a polar tetragonal (P4mm) PbZr0.5Ti0.5O3(001) slab between the (001) faces of two short-circuited silver electrodes (16 cation planes thick, ending in (Zr,Ti)O2 below and PbO above, ordered alloy, fcc Ag strained to fit the film, single domain, polarized toward the top interface, at the interface that the polarization points away from) was studied in r2SCAN+rVV10 (remark: not checked against measurements), where its areal density of contacts from the film's Ti to the electrode's Ag equals 12.6 per nm², its shortest length of contacts from the film's Ti to the electrode's Ag equals 3.28 Å and its mean length of contacts from the film's Ti to the electrode's Ag equals 3.28 Å.